## hydroxylated (001) surface of monoclinic HfO2 with 7.6 bridging OH groups per nm², Xe atom (bonded to 2 F) of intact adsorbed XeF2, 0.95 nm⁻² coverage
r²SCAN+rVV10 results
remark: at best metastable, as a reacted form is lower
minimum Xe–F bond length: 1.97 angstrom
distance from Xe to its farthest bonded F neighbor: 2.08 angstrom
Δz above the uppermost heavy atom of the adsorbate-free surface: 2.3 angstrom